DFT results

r2SCAN+rVV10//PBE0-D3(BJ) run on gas-phase reaction CH3CH(CH3)CHC(CH3)CH3 → CH3C(CH3)CC(CH3)CH3 + H2 (remark: not checked against measurements) finished: reaction enthalpy ΔrH at T = 298 K = 152.6 kJ/mol
ωB97M-V//PBE0-D3(BJ) run on the gas-phase reaction Sn(iPr)(NMe2)3 + NH3 → Sn(NH2)(NMe2)3 + C3H8 (remark: not checked against measurements) finished: reaction enthalpy ΔHr at T = 298 K = -20.5 kJ/mol, ΔGr at 298 K and 1 bar = -28 kJ/mol, ΔGr at 500 K and 1 bar = -35 kJ/mol, ΔGr at 700 K and 1 bar = -42 kJ/mol
PW6B95-D3(BJ)//ωB97X-D3(BJ) run on gas-phase reaction Ti(CH3)Cl3 + HCl → TiCl4 + CH4 (remark: the same calculation in ωB97M-V missed its lab check on transition metals' reaction enthalpies) finished: enthalpy change of the reaction at 298 K = -160.3 kJ/mol
ωB97M(2)//PBE0-D3(BJ) run on the gas-phase reaction Al(CH3)2Cl → Al(CH3)Cl + CH3 (remark: not checked against measurements) finished: reaction enthalpy ΔrH at T = 298 K = 351.8 kJ/mol